formula	symmetry	method	remark	highest Γ-point phonon frequency [1/cm]
Sn3As2Se6	#147	PET-MAD-S 1.6 (machine-learned potential)	without LO-TO splitting	251
SbAsTe3	C2/m	rVV10	without LO-TO splitting	169